## Lu3CaSe4 [Cmmm, orthorhombic]
DFT (r2SCAN) results
energy of formation: -1.90 eV per atom

## Nb17O47 [P2/m, monoclinic]
DFT (r2SCAN) results
remark: doubtful: it includes the strain energy of another functional's geometry
energy of formation: -2.56 eV per atom